DFT results

Q: What does AM05 give for a (100)-oriented Ga2SbS4 surface (space group I4/m) (3.6 Å slab)?
A: The near-Fermi-level density of states (DOS, window half-width ≈ 0.2 eV) is 0.714 states/eV per atom.

Task: estimate the PBEsol result for a (100)-oriented SrCuGaN surface (space group P4/nmm) (7.5 Å slab) (remark: doubtful).
Answer: near-Fermi-level density of states (DOS, window half-width ≈ 0.2 eV) 0.271 states/eV per atom

Q: What does rev-vdW-DF2 give for ScRh4 (space group I4/m)?
A: The near-Fermi-level density of states (DOS, window half-width ≈ 0.2 eV) is 1.037 states/eV per atom.

Q: What does LDA give for the (10-10) surface of Y2ZrIr3 (space group P63/mmc) (4.9 Å film)?
A: The near-Fermi-level density of states (DOS, window half-width ≈ 0.2 eV) is 1.052 states/eV per atom.

Q: What does HSE06 give for the (100) surface of Sc2Zn (space group Pnma) (12.3 Å film)?
A: The near-Fermi-level density of states (DOS, window half-width ≈ 0.2 eV) is 0.364 states/eV per atom.

Q: What does LDA give for a (100)-oriented CoNi3 surface (space group Imm2) (6.1 Å slab)?
A: The near-Fermi-level density of states (DOS, window half-width ≈ 0.2 eV) is 1.570 states/eV per atom, the spin polarization ratio near the Fermi energy is -75.90 % and the maximum atom-resolved spin moment is 1.938 Bohr magnetons.

Q: What does r2SCAN+D3(BJ) give for a (11-20)-oriented ScInAl surface (space group P-6m2) (9.3 Å slab) (remark: doubtful)?
A: The near-Fermi-level density of states (DOS, window half-width ≈ 0.2 eV) is 0.576 states/eV per atom.

Q: What does PBEsol give for L21 DyAu2In?
A: The near-Fermi-level density of states (DOS, window half-width ≈ 0.2 eV) is 2.408 states/eV per atom, the mean carrier speed at the Fermi energy is 1.626 10⁵ m/s, the spin polarization ratio near the Fermi energy is -80.91 % and the maximum atom-resolved spin moment is 4.706 Bohr magnetons.

Q: What does BEEF-vdW give for the (110) surface of BaHg2 (space group Imma) (10.8 Å film)?
A: The near-Fermi-level density of states (DOS, window half-width ≈ 0.2 eV) is 0.798 states/eV per atom.

Q: What does HSE06 give for the (110) surface of ThSi2-type YSi2 (space group I41/amd) (13.8 Å film)?
A: The near-Fermi-level density of states (DOS, window half-width ≈ 0.2 eV) is 0.377 states/eV per atom.

Q: What does PBEsol give for a (100)-oriented In2Sn5 surface (space group Immm) (5.0 Å slab) (remark: doubtful)?
A: The near-Fermi-level density of states (DOS, window half-width ≈ 0.2 eV) is 0.642 states/eV per atom.

Q: What does PBEsol give for a (001)-oriented Zr4N5 surface (space group C2/m) (13.6 Å slab)?
A: The near-Fermi-level density of states (DOS, window half-width ≈ 0.2 eV) is 0.212 states/eV per atom.

Q: What does LDA give for the (001) surface of Y3AlSe2 (space group Immm) (12.7 Å film)?
A: The near-Fermi-level density of states (DOS, window half-width ≈ 0.2 eV) is 0.242 states/eV per atom.

Task: estimate the LDA result for the (11-20) surface of 1T-PdSe2 (space group P-3m1) (7.5 Å film).
Answer: near-Fermi-level density of states (DOS, window half-width ≈ 0.2 eV) 0.456 states/eV per atom

Q: What does optB88-vdW give for a (111)-oriented L12 TiIr3 surface (space group Pm-3m) (4.4 Å slab) (remark: doubtful)?
A: The near-Fermi-level density of states (DOS, window half-width ≈ 0.2 eV) is 0.789 states/eV per atom.

Task: estimate the GAM result for the (10-10) surface of GaAl2C (space group P63/mmc) (13.2 Å film).
Answer: near-Fermi-level density of states (DOS, window half-width ≈ 0.2 eV) 0.198 states/eV per atom